Relaxed structures from a DFT study of the reaction SiH3CH3* → SiH2CH3* + H* on Si-terminated MnP-type RhSi(011) (axes b < a < c) precovered with 8.8 CH3 per nm²

They can include metastable forms and reference structures, such as a clean host or a free molecule. Learned potentials proposed many of the starting structures, and made any amorphous part.

A slab (C14H42Rh48Si48), relaxed in rev-vdW-DF2 with the first 48 atoms held:
152
Lattice="13.2151 0 0 -5.5688 11.9845 0 0 0 27.5" pbc="T T F"
Si 12.645 1.027 6
Si 5.431 1.414 6
Si 7.949 4.023 6
Si 0.735 4.41 6
Si 3.253 7.019 6
Si 9.255 7.406 6
Si -1.443 10.016 6
Si 4.559 10.403 6
Rh 10.353 0.718 6.726
Rh 1.421 2.201 6.726
Rh 5.657 3.714 6.726
Rh 9.94 5.197 6.726
Rh 0.961 6.71 6.726
Rh 5.244 8.194 6.726
Rh -3.735 9.707 6.726
Rh 0.548 11.19 6.726
Rh 3.475 0.243 6.992
Rh 7.711 1.756 6.992
Rh -1.221 3.239 6.992
Rh 3.015 4.752 6.992
Rh 7.298 6.235 6.992
Rh -1.681 7.748 6.992
Rh 2.602 9.231 6.992
Rh 6.838 10.744 6.992
Si 3.701 2.543 7.718
Si 9.702 2.93 7.718
Si -0.995 5.539 7.718
Si 5.006 5.926 7.718
Si 7.524 8.535 7.718
Si 0.31 8.922 7.718
Si 2.828 11.531 7.718
Si -4.386 11.918 7.718
Si 0.161 2.173 8.795
Si 6.162 2.559 8.795
Si 8.68 5.169 8.795
Si 1.466 5.556 8.795
Si 3.984 8.165 8.795
Si -3.23 8.552 8.795
Si -0.712 11.161 8.795
Si 5.289 11.548 8.795
Rh 6.848 0.35 9.521
Rh 11.084 1.863 9.521
Rh 2.152 3.346 9.521
Rh 6.388 4.859 9.521
Rh -2.544 6.343 9.521
Rh 1.692 7.856 9.521
Rh 5.975 9.339 9.521
Rh -3.004 10.852 9.521
Rh 4.216 1.381 9.737
Rh 8.049 7.372 9.707
Rh -0.956 8.925 9.713
Rh 8.461 2.968 9.757
Rh -0.463 4.385 9.762
Rh 3.737 5.915 9.752
Rh 3.349 10.379 9.77
Rh 7.558 11.905 9.754
Si 9.101 0.729 10.467
Si 1.937 1.069 10.482
Si 4.399 3.716 10.468
Si 10.492 4.089 10.477
Si -0.288 6.718 10.457
Si 5.764 7.059 10.476
Si 8.232 9.702 10.466
Si 1.063 10.062 10.489
Si 11.625 0.812 11.634
Si 0.954 3.385 11.638
Si 2.228 6.816 11.637
Si 4.764 9.372 11.634
Si 5.674 0.42 11.652
Si 6.903 3.776 11.686
Si 9.472 6.383 11.686
Si -2.466 9.756 11.668
Rh 7.68 1.564 12.176
Rh 7.13 6.124 12.174
Rh -1.718 7.55 12.159
Rh 3.377 0.062 12.284
Rh -1.336 3.074 12.335
Rh 2.889 4.602 12.322
Rh 6.713 10.571 12.306
Rh 0.707 1.11 12.442
Rh 4.948 2.594 12.394
Rh 9.122 4.085 12.446
Rh 0.288 5.607 12.417
Rh 4.514 7.113 12.437
Rh 8.789 8.583 12.393
Rh 2.486 9.074 12.359
Rh -0.18 10.125 12.436
Rh 4.123 11.592 12.424
Si 9.8 1.952 13.327
Si 2.729 2.248 13.299
Si 5.155 4.898 13.277
Si -1.993 5.311 13.276
Si 0.403 7.951 13.294
Si 6.567 8.22 13.28
Si -4.229 10.875 13.285
Si 1.854 11.334 13.28
C 5.85 11.056 14.235
C -1.355 11.477 14.209
C -0.559 2.591 14.298
C 2.055 5.149 14.251
C 3.242 8.626 14.337
H -0.859 10.468 14.321
H 4.737 11.209 14.313
H -0.064 1.591 14.399
C 8.39 4.588 14.415
H 0.937 5.177 14.356
H 3.694 7.612 14.449
H 4.928 0.253 14.536
H 8.079 5.637 14.521
H 0.178 3.342 14.585
H 7.544 3.925 14.609
H 2.419 6.134 14.552
H 4.014 9.348 14.608
H 6.306 11.975 14.612
H 6.03 10.238 14.936
H -2.168 11.403 14.928
H 11.851 2.578 15.033
H 2.368 4.406 14.984
H 9.183 4.392 15.133
H 2.433 8.675 15.069
C 9.691 1.825 15.231
C 2.732 2.201 15.213
C 5.267 4.785 15.182
C -1.962 5.464 15.175
C 0.225 7.971 15.2
C 6.617 8.043 15.185
C -4.235 10.74 15.193
C 1.735 11.467 15.183
H 7.096 7.076 15.392
H -0.854 7.918 15.403
H 6.971 0.49 15.469
H 3.011 1.194 15.539
H 8.618 1.808 15.466
H 5.416 3.745 15.51
H -0.948 5.736 15.49
H -2.65 6.252 15.518
H -3.592 9.921 15.548
H 7.956 10.532 15.516
H 10.148 0.915 15.641
H 3.477 2.89 15.632
H 4.32 5.15 15.608
H 6.079 5.389 15.598
H 5.616 8.025 15.642
H 0.596 8.908 15.633
H 1.03 10.746 15.614
H 2.724 11.296 15.634
H 1.752 2.437 15.651
H 10.994 4.527 15.684
H 0.722 7.137 15.716
H 7.224 8.805 15.687
H -3.933 11.674 15.689
H 10.119 2.688 15.756
